DFT results

r2SCAN gives Y2MoMnSi2C (Cm, no. 8) an elastic stiffness constant C44 of 106 GPa, an elastic stiffness constant C55 of 73.7 GPa, an elastic stiffness constant C66 of 78.7 GPa, an elastic stiffness constant C15 of 19.5 GPa, an elastic stiffness constant C25 of -5.9 GPa and an elastic stiffness constant C35 of -7.3 GPa.
r2SCAN predicts that Ce6Mg23Sb (Fm-3m) has a volume-normalized absorption cross section of a small nanosphere in water (400–700 nm) of 18 μm²/μm³ and a volume-normalized absorption cross section of a small nanosphere in water (700–1350 nm) of 4.9 μm²/μm³.
r2SCAN gives Y6Ni2Zn (Immm) a Fermi-level density of states of 0.88 per eV per atom.
r2SCAN predicts that Cu2MnGaSe4 (I-42m, no. 121) has a ΔEf of -0.6 eV/atom.